{"compound": "tetragonal Ag1 C1 Ni2 Ru1", "space_group": "No. 123", "system": "cell parameters taken from MgRuNi2C", "method": "GGA-PBEsol", "Debye temperature from elastic wave velocities [K]": 467.3}
{"compound": "monoclinic As4 Ga6 In1 Sb3", "space_group": "No. 8", "method": "PET-OMat-S (machine-learned potential)", "Debye temperature from elastic wave velocities [K]": 266.1}
{"compound": "Nb10PdPt", "space_group": "C2/m", "method": "GGA-PBEsol", "Debye temperature from elastic wave velocities [K]": 345.8}
{"compound": "monoclinic Ag1 Au1 Pd4 Sn4", "space_group": "No. 6", "method": "r²SCAN", "Debye temperature from elastic wave velocities [K]": 198.4}